First-principles data

4H-SiC [P63mc], Si-site Os (Os_Si), 4H polytype, charge +1, spin 1/2, on the quasi-cubic site of Si, about Cs symmetry, nucleus: Si with 4 C at 1.88 to 1.90 Å, 3.15 Å from the atom with the most spin by HSE06 => spin-up minus spin-down electron count in the atom's Voronoi cell 0.000 electrons